DFT results

| Compound | Space group | Method | Result |
|---|---|---|---|
| V15WFe4 | P4/mmm | DFT (r2SCAN) | states at the Fermi level 0.91 per eV per atom |
| CdZnO2 | Pna21 | DFT (r2SCAN) | energy above hull 41 meV/atom; cohesive energy 3.46 eV/atom; density 6.29 g/cm³ |
| Zr2Te4O11Br2 | P-1 | r2SCAN+rVV10 | mean Bader charge (Zr) 2.76 e; mean Bader charge (Te) 2.39 e; mean Bader charge (Br) -0.63 e; mean Bader charge (O) -1.26 e |
| Zr5TiZn6 | Cmmm | DFT (r2SCAN) | log moment slope with log volume 16.7; hydrostatic bulk modulus 112 GPa |